Crystal; Case; Method; Remark; Cu 2p3/2 binding energy (referenced to the Fermi level, calibrated to one measured line) [eV]; Cu 2p3/2 binding energy shift relative to the substrate peak [eV]
bare Cu(111); "surface Cu atom (bonded to H and 9 Cu; 0.1 Å above the adsorbate-free surface's top heavy atom) beside intact adsorbed SiH(NMe2)3, coverage 1.14 per nm²"; PBEsol ΔSCF on r2SCAN+rVV10 geometries; its lab check passed, but had no case like this; 932.79; -0.02